First-principles data

| Crystal | Symmetry | Case | Theory | Result |
|---|---|---|---|---|
| C2Cl4S2 | P21/c, monoclinic | 1.5 GPa | r2SCAN+D3(BJ) | lowest optical-branch frequency at the BZ center (negative for an imaginary mode) 33.85 1/cm |
| intermetallic Zr3Sn | Pm-3m, cubic | - | PBEsol+SOC | lowest optical-branch frequency at the BZ center (negative for an imaginary mode) 149.5 1/cm |
| ZrRh2Au | P4/mmm | - | DFT-PBEsol | lowest optical-branch frequency at the BZ center (negative for an imaginary mode) 127.3 1/cm |
| hafnium ruthenium cobalt silicide (HfRuCoSi) | F-43m, cubic | - | HSEsol | lowest optical-branch frequency at the BZ center (negative for an imaginary mode) 207.2 1/cm |
| RbCd4P2As | R-3m, rhombohedral | (0001) plane strained biaxially by +1% | BEEF-vdW | lowest optical-branch frequency at the BZ center (negative for an imaginary mode) 33.83 1/cm |
| Cs2TiCl6 (cesium hexachlorotitanate) | Fm-3m, cubic | - | DFT-PBEsol | lowest optical-branch frequency at the BZ center (negative for an imaginary mode) 49.26 1/cm |
| CaAl2Te4 | P4/nbm | +1% biaxial strain in the (001) plane | DFT-r2SCAN | lowest optical-branch frequency at the BZ center (negative for an imaginary mode) 40.29 1/cm; mean electronic dielectric constant ε∞ 6.848; zero-frequency electronic refractive index (directional average) 2.617 |
| lithium strontium oxide (Li2SrO2) | P-3m1, trigonal | - | SevenNet-l3i5 (machine-learned potential) | lowest optical-branch frequency at the BZ center (negative for an imaginary mode) 188.0 1/cm |